trigonal InAlPAs (P3m1), -1.5% uniaxial strain along [1-100] by r2SCAN+D3(BJ) → harmonic mean of the directional hole effective masses 0.248 mₑ, E_strain 1.747 meV per atom, uniaxial stress (tension positive) -1.533 GPa
Ag2MoBr6 (R-3) by HSE12 → max. atomic spin moment m_s 1.843 μ_B
tetragonal BeAg2SnSe4 (I-42m) by SCAN+rVV10 (remark: doubtful: it includes the strain energy of another functional's geometry) → formation energy per atom -0.35 eV per atom
monoclinic Fe2Co3Pd4 (C2/m) by HSE06 → computed energy band gap 0.00 eV